Simulation summary

titanium platinum silicide (TiPtSi) (space group P-62m, #189) / r2SCAN / density of states at the Fermi level with spin-orbit coupling 0.37 per eV per atom / atomization energy per atom with SOC 5.83 eV per atom
BaPt2Bi2 (space group I4/mmm) / r2SCAN+rVV10 / density of states at the Fermi level with spin-orbit coupling 0.56 per eV per atom